formula; symmetry; system; method; remark; result
MnAl2O4 spinel; Fd-3m; -; r2SCAN+U, at 300 K with vibrations; -; atomic volume at room temperature with phonon contributions (r2SCAN+U) 9.99 A^3/atom
TiOsP; P-62m; -; r2SCAN+rVV10; -; "shear modulus μ 107 GPa; elastic modulus 282 GPa"
triclinic Ti3Ta6O14; P-1; -; r2SCAN+U; -; K0 168 GPa
B19 MoRh; -; -; PBEsol with the coupling to phonons; -; γ 5.18 mJ/(mol K²)
hexagonal CoAl6Si2; P-62m; -; r2SCAN; -; "mass density 3.38 g/cm^3; energy above the lowest-energy combination of other phases 73 meV atom⁻¹; cohesive energy per atom 4.06 eV per atom; density of states at the Fermi energy 0.18 per eV per atom"
monoclinic NaCuAl2Te4; Pc; -; DD-RSH-CAM with spin-orbit coupling; -; calculated band-gap energy 2.67 eV
cubic BaSrAuP; F-43m; (111) surface plane; r2SCAN+rVV10; may be polar; specific surface energy 0.85 J/m²
Be2SeS; P3m1; -; HSE06; -; atomic volume 15.7 A^3/atom